DFT results

DD-PBE0 on HSE06 geometries predicts that a C interstitial defect (C_i) in zinc-blende Si0.5Ge0.5 (an ordered alloy, charge -1, spin 1/2, about Cs symmetry, nucleus: Si with 4 Ge at 2.40 to 2.49 Å, 5.86 Å from the atom with the most spin) (remark: the isotropic part lacks core polarization) has a ²⁹Si Fermi contact term of -73.0 MHz and a ²⁹Si anisotropic hyperfine parameter b (with A∥ = a + 2b) of -4.63 MHz.
r2SCAN+rVV10 predicts that Co3 adsorbed on single-layer 1T-HfS2 (lowest-energy structure found, unreacted with the surface) (remark: this method missed its lab check; rests on an intact structure that is metastable against reacting with the surface) has an E_b = [n E_adatom/slab − E_cluster/slab − (n − 1) E_slab]/n of -0.15 eV, a dissociation energy for loss of one atom as an isolated adatom of -0.02 eV and a binding energy per atom relative to free atoms (positive = bound) of 3.39 eV.
HSE06 ΔSCF on r2SCAN+rVV10 geometries gives an O atom (in C5H7O2, which has no bond to the surface; bonded to C; accepting 3 H bonds from N; one of 2 alike) of reacted acetylacetone (enol) (split into C5H7O2 (with no bond to the surface) and H (on N)) on β-Si3N4(0001) surface with 6.0 NH2 and 6.0 NH groups per nm² (at a coverage of 0.67/nm²) (remark: not checked against measurements; other products may be lower) a core-level shift (CLS) of O 1s with respect to O bound to C in the free acetylacetone molecule of -2.69 eV.
PW6B95-D3(BJ)//ωB97X-D3(BJ) predicts that the gas-phase protolysis RhH(CO)4 + N2H4 → Rh(NH2NH)(CO)4 + H2 (remark: the same calculation in ωB97M-V missed its lab check on transition metals' reaction enthalpies; a species has a lower, rearranged form) has an enthalpy change from reactants to products at 298 K of 93.0 kJ mol⁻¹.
r2SCAN + SOC + Boltzmann transport with a constant relaxation time predicts that Zr7As4 (C2/m, No. 12) (r2SCAN-relaxed structure, b < c < a) (remark: the same calculation in r2SCAN missed its lab check on Hall coefficients for a constant mean free path; a component's sign depends on the scattering that is assumed; so anisotropic that a polycrystal's value can lie far from the mean) has a direction-averaged ordinary low-field Hall coefficient R_H at 295 K (negative for electrons) of 4.80 ×10⁻¹⁰ m³/C.
HSE06 gives Al on Si's site next to B on Si's site in diamond cubic Si (Fd-3m) (in its lowest form at each charge) (remark: a charge isn't stable at this strain) a ΔE_f at +2% biaxial strain in the (001) plane, lowest-energy defect orientation, q = 0 of 85 meV.
r2SCAN-D4/SMD//B3LYP-D4 gives HF2⁻-mediated Ge–Si bond scission in the SiGe model cluster GeH2(SiH3)-SiH3 in water (direct reaction in 1 M etchant without forming an adduct, 3 extra explicit solvent waters) (remark: this method missed its lab check; the change with temperature is unreliable; ωB97M-V's barriers for Ge and SiGe are far above those from measured etch rates) a log10(k_Eyring/s⁻¹) per bond at 80 °C with 1 mol/L etchant of -11.7.
r2SCAN + transition-state theory with r2SCAN vibrations gives the tantalum vacancy at the silicon-terminated (211) face of Ta2Si in the CuAl2 structure (surface reconstructed within the as-cleaved cell, lowest-energy structure found) (remark: this method missed its lab check on pure metals' adatoms; a lower path may exist; a lower form of the defect may exist; may include the magnetism of the slab's underside; uses lower magnetic states in which it wasn't relaxed; this form of the face wouldn't be stable in equilibrium) a log10 of the [-111]-direction defect diffusion coefficient in cm²/s at 300 °C of -39.8, a log10 [δ_sD_s (cm³/s)] along [-111], 100 °C, stoichiometric compound of -88.4, a log10 [δ_sD_s (cm³/s)] along [-111], 300 °C, stoichiometric compound of -61.0 and a log10 [δ_sD_s (cm³/s)] along [-111], 400 °C, stoichiometric compound of -53.4.
RPBE gives the Ru monomer on Mo(110) with a quarter of the first-layer atoms replaced by Sb (remark: the same calculation in r2SCAN+rVV10 missed its lab check on metal adatoms; the adatom is partly embedded, or the surface buckles under it; the added element's arrangement is assumed) a ΔE_ads from the free atom (negative = exothermic) of -4.840 eV.
r2SCAN+rVV10 predicts that Mo(CO)6 adsorbed on a full inhibitor layer of methanesulfonic acid (bound by MeSO3H + OH* → CH3SO3* + H2O; 3.4 per nm²), less one molecule per cell, on amorphous SiO2 with 4.1×10¹⁴ OH/cm² (supercell area of 1.45 nm²) (remark: one patch of a glass that a learned potential made; the slab has a lower form) has a nearest-neighbor distance from the molecule's O to surface Si of 3.35 angstrom, a height of the precursor's Mo relative to the undisturbed layer's topmost non-H atom of 0.3 angstrom and a q_Bader of the adsorbed molecule of -0.01 e.
HSE06+rVV10 on r2SCAN+rVV10 geometries gives one Mo atom on free-standing monolayer 1H-MoSe2 with one Mo vacancy (remark: not checked against measurements; a trap on the path costs more to leave; leaving the opening costs more; this method shows no barrier at that structure) a penetration barrier through the sheet from the landing site of -0.05 eV.
optB88-vdW//rev-vdW-DF2 predicts that the bond scission of adsorbed CH3OH that gives CH3O* and H* on ruthenium (10-11) (remark: the same calculation in rev-vdW-DF2 missed its lab check) has an energy barrier for the surface reaction from the adsorbed initial state of 0.53 eV and a TS energy vs. gas-phase reactant of -0.32 eV.